Crystal  Space group  System  Functional  Remark  Top optical phonon [cm⁻¹]
ScNb2Mn3  P4/mmm  at 8 GPa  DFT (PBEsol)  without LO-TO splitting  297
Co2FeSi  Fm-3m  +0.75% biaxial strain in the (001) plane  DFT (PBEsol)  without LO-TO splitting  327
CaLaNi  Cmcm  -  hybrid DFT (HSE06)  without LO-TO splitting  161
VCsTe3  C2221  -  MACE-MPA-0 (machine-learned potential)  doubtful: it relaxed to a cell whose proportions differ from the given one's by over 8%; without LO-TO splitting  227
MgSrO2  P4/nmm  -  AM05  without LO-TO splitting  617
ordered InP0.8Sb0.2  Imm2  -  MACE-MPA-0 (machine-learned potential)  without LO-TO splitting  318
AlCrH6  R-3  -  DFT (PBEsol)  without LO-TO splitting  1884
CaBa2Na3P2Sb  Amm2  -  r2SCAN+D4  without LO-TO splitting  224